DFT results

sapphire (aluminum oxide), Pt_Al defect, charge -3, atom: Al with 6 O at 1.77 to 2.24 Å, 3.0 Å from the defect by PBEsol ΔSCF on r2SCAN geometries (remark: such values missed their lab check, which had only other elements) -> Al 2p core-level shift relative to the perfect crystal -1.39 eV
p(2×2) asymmetric-dimer phase of bare Si(100), band of the rock of CH3 bonded to Si (the highest in wavenumber of 3 such; 3 modes per cell) at the reacting site after the step SiMe3(NMe2) → SiMe3* + NMe2*, 1.2 nm² cell by GGA-PBEsol (remark: not checked against measurements; the product may have lower forms) -> out-of-plane IR intensity per cell 54 km/mol
bare C54-phase TiSi2(001), reaction MoO2Br2 → MoO2* + Br* + Br* (in which further bonds part too), 1.57 nm² cell by RPBE//r2SCAN+rVV10 (remark: r2SCAN+rVV10 missed its lab check on barriers; a lower path may exist; includes a rearrangement of the surface; its electronic state is in doubt; other bonds change too; the slab has a lower form) -> activation barrier relative to the adsorbed state 0.12 eV
aqueous cleavage of the Y-O bond of Y(OH)2(H2O)-OSi(OH)3 (a cluster model of a silicate of Y) by acid hydrolysis with H3O⁺, 3 further explicit waters, etchant at 1 mol/L, hydrolysis by r2SCAN-D4/SMD//B3LYP-D4 (remark: this method missed its lab check; the metal has fewer neighbors than in many solids, so may react far more easily than its film; the metal may hold too few waters; ωB97M-V's barriers on metals are below measured ones; forms with a further bridge, which can be much lower, were left out) -> Gibbs free energy barrier at 25 °C (largest rise from the reactants or any preceding minimum) 31.2 kJ mol⁻¹, common logarithm of the transition-state theory (TST) rate per bond per second in 1 molar etchant at 25 °C 7.3
CO2 surface species on an Al3Ta(110) slab with aluminum termination by detailed balance with unit sticking on r2SCAN+rVV10//rev-vdW-DF2 (remark: the same calculation in rev-vdW-DF2 missed its lab check on binding energies) -> log10(k_des/s⁻¹) at 200 °C 5.7, log10(k_des/s⁻¹) at 300 °C 7.6, log10(k_des/s⁻¹) at 400 °C 8.9
cyclic CH(Si)CHCHCHCH adsorbed on the Si-terminated (10-11) surface of hexagonal MoSi2 by rev-vdW-DF2 -> shortest Si(adsorbate)–Si(surface) bond length 2.42 Å, smallest bond length between Si of the adsorbate and Mo of the surface 2.55 Å, smallest bond length between C of the adsorbate and Si of the surface 1.96 Å, silicon–carbon bond length in the adsorbate 1.94 Å, maximum C-C bond length within the adsorbate 1.55 Å
zinc-blende Ge0.5Si0.5 (F-43m), Ta_Si defect, ordered model, charge +1, Ta relaxed off the site, like an interstitial beside a vacancy by r²SCAN -> smallest eigenvalue of the on-site force-constant matrix of Ta 12.1 eV/Å², on-site force constant of Ta along the intermediate principal axis 15.6 eV/Å², largest eigenvalue of the on-site force-constant matrix of Ta 17.4 eV/Å²
clean (110) facet of Mo, inhibitor layer of C6H6 (bound by C6H6 → C6H5* + ½ H2), 1.54 nm² cell by r2SCAN+rVV10 (remark: this method missed its lab check on layers' densities and losses) -> differential reaction energy per molecule between coverages of 0 and 0.7 nm⁻² -1.99 eV, differential reaction energy per molecule between coverages of 0.7 and 1.3 nm⁻² -2.02 eV, differential reaction energy per molecule between coverages of 1.3 and 2 nm⁻² -1.69 eV, differential reaction energy per molecule between coverages of 2 and 2.6 nm⁻² -1.66 eV, differential reaction energy per molecule between coverages of 2.6 and 3.3 nm⁻² 1.02 eV
gaseous TaCl2(OH), name: dichloro(hydroxo)tantalum by binary-encounter-Bethe (BEB) theory on Hartree-Fock orbitals with an ωB97M-V threshold (remark: not checked against measurements; Hartree-Fock's electronic state may differ from DFT's; a ground state's spin is unsure; spin-contaminated) -> electron-impact ionization rate constant (Maxwellian EEDF, T_e = 2 eV) 7.7e-16 m³/s, electron-impact ionization rate constant (Maxwellian EEDF, T_e = 3 eV) 4.3e-15 m³/s, electron-impact ionization rate constant (Maxwellian EEDF, T_e = 5 eV) 2.2e-14 m³/s, electron-impact ionization rate constant (Maxwellian EEDF, T_e = 10 eV) 9.8e-14 m³/s
amorphous oxide with a metal composition of In:Ga:Zn = 1:2:1, O atom (bonded to 2 Ga and 1 Zn; to 1 In, 2 Ga and 1 Zn without the defect; 2.02 Å from the defect) at interstitial H (charge -1; as a hydroxyl; nearest metals Ga at 2.4 Å, Zn at 2.5 Å, Zn at 2.5 Å, In at 2.6 Å and Ga at 2.8 Å) by HSE06 on r2SCAN geometries (remark: such values missed their lab check; a learned potential made the glass; metals trap two of the electrons, and in HSE06 such forms are almost never as stable as charge +1) -> ¹⁷O quadrupole coupling constant (C_Q) 3.61 MHz
gaseous HfH(iPr)3, name: hydridotriisopropylhafnium by B2GP-PLYP-D3(BJ)//ωB97X-D3(BJ) (remark: not checked against measurements; the ion is at best metastable) -> adiabatic electron affinity -0.22 eV, vertical detachment energy of the anion 0.39 eV
amorphous-state HfF4, reaction Hf* + 4 F* + 4 SiBr4(g) → Hf vacancy + HfBr4(g) + 4 SiFBr3(g) at a top Hf atom (originally bonded to 6 F), 1.39 nm² cell by ωB97M-V//r2SCAN+rVV10 (remark: r2SCAN+rVV10 missed its lab check on which materials etch; one site of one small amorphous model) -> overall reaction energy per atom removed 1.68 eV
wurtzite GaN (P63mc), As on N's site next to interstitial F, charge -1, atom: As with 4 Ga at 2.24 to 2.26 Å, part of the defect by HSE06 ΔSCF on r2SCAN geometries (remark: such values missed their lab check) -> As 3d BE shift referenced to the arsenic-on-gallium defect with charge +2 -5.47 eV
the aqueous equilibrium [Pd(H2O)4]²⁺ + NH3 ⇌ [Pd(NH3)(H2O)3]²⁺ + H2O by r2SCAN-D4/SMD//B3LYP-D4 with 12 explicit outer waters (remark: the same calculation in ωB97M-V/SMD missed its lab check; the method's mean absolute error on like measurements is 1.9 log units; a structure keeps a stray imaginary mode) -> base-10 logarithm of the binding constant K at 25 °C 10.2
a-SiCN:H with 39 at.% H (modeled as Si36N22C28H54), one HCl molecule, at one cell's bottleneck, centred 0.97 Å from the nearest atom of the undisturbed glass, closest contact H to H 1.86 Å, at the transition state by r2SCAN+rVV10 (remark: the glass is a bond-switching model; for the intact gas, which may also react with the glass; the gas reacts beyond the saddle; one of the path's saddles is unconfirmed, so the barrier may be too low; the top is approximate, as no saddle converged) -> ω_harm of the guest (highest mode, fixed host) 2880 1/cm, 2nd highest harmonic eigenfrequency of the guest with the glass immobilised 370 1/cm, 3rd highest harmonic frequency of the guest (host atoms fixed) 280 1/cm, 4th highest harmonic frequency from the guest-only partial Hessian 170 1/cm, 5th highest harmonic frequency from the guest-only partial Hessian 120 1/cm
breakup of the free negative ion GeH2I⁻ into GeH2 and I⁻ fragments by ωB97M-V//ωB97X-D3(BJ) (remark: not checked against measurements) -> 0 K dissociation energy 1.32 eV
interstitial H in amorphous In-Ga oxide (In:Ga = 2:1), charge +1, as a hydroxyl whose O is bonded to In at 2.20 Å, In at 2.20 Å, In at 2.48 Å, with the next O 1.83 Å from H by r²SCAN (remark: a learned potential made the glass; this method's wavenumbers just missed their lab check) -> ν_O-H (harmonic) 3288 1/cm, O–H bond length 0.989 Å, Q_B(H) 0.61 e
CaPd2As2 (I4/mmm), r2SCAN structure by HSE06 + Boltzmann transport with a constant relaxation time (remark: the same calculation in r2SCAN missed its lab check on Hall coefficients for a constant mean free path) -> ordinary low-field Hall coefficient R_H for B ∥ a at 295 K (negative for electrons) -0.591 ×10⁻¹⁰ m³/C, normal Hall coefficient at 295 K in a weak magnetic field parallel to c (negative for n-type conduction) -0.323 ×10⁻¹⁰ m³/C, direction-averaged initial slope dρ_H/dB of the ordinary Hall resistivity at 295 K (negative if electron-like) -0.502 ×10⁻¹⁰ m³/C
amorphous In2O3, In atom (bonded to 6 O; 3.24 Å from the defect) at interstitial H (charge -1; as a hydroxyl; nearest metals In at 2.7 Å, In at 2.8 Å, In at 2.9 Å, In at 3.0 Å and In at 3.1 Å) by HSE06 on r2SCAN geometries (remark: such values missed their lab check, which had only other elements; a learned potential made the glass; it may ionize in a larger cell; metals trap two of the electrons, and in HSE06 such forms are almost never as stable as charge +1) -> C_Q(¹¹⁵In) 95 MHz
the gas-phase dissociative electron attachment e⁻ + Pd(OH)2 → Pd(OH)⁻ + OH by PBE0-D3(BJ)//ωB97X-D3(BJ) (remark: not checked against measurements) -> thermochemical threshold E_th(0 K) 1.29 eV
uncovered (111) face of copper, gain peak (mostly the wag of CH2 bonded to C and S) in the infrared difference spectrum (after less before, reacting groups only, field normal to the surface, 20 cm-1 line width) of the step EtSH → SEt* + H* (EtSH dissociates at a bond to H), 0.9 nm² cell by r2SCAN+rVV10 (remark: not checked against measurements; the product may have lower forms) -> increase in I_IR per cell, reported as one line of the same peak amplitude 10 km/mol
gas-phase reaction [GaMe2(OH)]2 → 2 GaMe2(OH) by r2SCAN-D4//PBE0-D3(BJ) (remark: not checked against measurements) -> 298 K dissociation enthalpy 178.7 kJ mol⁻¹
thermal atomic layer deposition of Ru on Ru(0001) from RuF5 and B2H6, with RuF5 dosed first, doses: 10 Pa for 2 s then 100 Pa for 10 s, with 5 s purges by a mean-field microkinetic model on rev-vdW-DF2 (worse than guessing on published processes) (remark: this model missed its lab check; by-products leave only because the model's crowding weakens their binding; self-limited growth) -> net growth per cycle of ruthenium at a deposition temperature of 200 °C 3.3 atoms/nm², net growth per cycle of ruthenium at a deposition temperature of 300 °C 6.2 atoms/nm², net growth per cycle of ruthenium at a deposition temperature of 400 °C 14 atoms/nm²
RhAl (Pm-3m), free-standing 0.8 nm diameter [110] nanowire, 16 atoms per repeat, as Al8Rh8 by PBEsol on rescaled r2SCAN geometries (remark: this method missed its lab check on elements' work functions) -> WF 4.31 eV
gas-phase dissociative ionization e⁻ + IrCp(PMe3) → Ir(PMe3)⁺ + Cp + 2 e⁻ by r2SCAN-D4//ωB97X-D3(BJ) (remark: not checked against measurements) -> thermochemical threshold E_th(0 K) 9.80 eV
barium-doped HfO2 in the polar Pca2_1 phase, Ba on 6.25% of cation sites with compensating V_O on 3.12% of O sites, (001) film at +2% biaxial strain, one quasi-random Hf30Ba2O62 cell, single domain, axis 1 the long one and 3 along the polarization as counted from fluorite by GGA-PBEsol (remark: not checked against measurements) -> elastic tensor component C44 76 GPa, elastic tensor component C55 53 GPa, elastic tensor component C66 77 GPa
GeSi3 (P-4m2), B on Si's site, an ordered alloy, on the 1c site with 4 Si neighbours at a mean 2.36 Å by HSE06 (remark: this method missed its lab check) -> highest stable charge state 0.00 e, lowest stable charge state -1 e
CO2 adsorbed on Si-terminated NbSi2(10-12) by rev-vdW-DF2 (remark: the surface itself rearranges; some starts fell apart, so it may be short-lived) -> smallest bond length between C of the adsorbate and Si of the surface 1.95 Å, smallest bond length between O of the adsorbate and Nb of the surface 2.14 Å, d_max(O-C) within the adsorbate 1.40 Å
polar Pca2₁ ZrO2 with cation-site Ga and anion-site F fractions of 6.25% and 3.12% respectively, stress-free, one quasi-random Zr30Ga2O62F2 cell, uniform polarization reversal through the tetragonal structure by LDA (remark: not checked against measurements) -> ferroelectric switching barrier 37.5 meV per formula unit, energy of the switched state referenced to the as-built state, dopants staying on the same sites 25.9 meV per formula unit, half the switched polarization along c 48.5 μC cm⁻²
ordered Hf0.5Zr0.5O2 (Pc), V_O–Al_Hf complex, an ordered alloy, in its lowest form at each charge by r²SCAN (remark: not checked against measurements) -> V_rel (q = +1, E_F = VBM) -0.1 Å³, relaxation volume in charge state +1 with the Fermi level at the conduction band minimum 1.9 Å³, dE_f/dε_∥ ((001) biaxial strain, tension positive, charge state +1, E_F = E_VBM) 26 meV/%, dE^f/dε under [100] uniaxial tension, charge state +1, E_F = E_V -14 meV/%
amorphous InGaZnO4, O atom (bonded to 1 In, 1 Ga and 1 Zn; 3.07 Å from the defect) at an O vacancy holding one H (charge -1; as H on metal; the missing O was bonded to 1 In and 3 Zn; nearest metals In at 1.4 Å, Zn at 2.2 Å, Zn at 2.4 Å, Zn at 3.0 Å and In at 3.2 Å) by LAK on r2SCAN geometries (remark: such values missed their lab check; a learned potential made the glass; metals trap two of the electrons, and in HSE06 such forms are almost never as stable as charge +1; includes a lasting rearrangement of the glass) -> ¹⁷O quadrupole coupling constant (C_Q) 5.69 MHz
O/Al(100) with 9.4 O atoms nm⁻² adsorbed on the originally clean surface, reaction O(g) → O(surface), 1.27 nm² cell by RPBE//r2SCAN+rVV10 (remark: r2SCAN+rVV10 missed its lab check; a rebuilt layer, which a real surface needn't reach) -> average ΔE of reaction over the coverage range from zero to the present coverage -7.13 eV